Computed values

BiInSeTe2, sheet by GGA-PBEsol (remark: doubtful) -> electron affinity 4.45 eV